| Compound | Case | Method | Density of states within about 0.2 eV of the Fermi level [states/eV per atom] |
|---|---|---|---|
| AgPt | slab cut parallel to the (10-11) plane, ~9 Å thick ({20-21} of the parent hexagonal lattice) | HSE06 | 0.568 |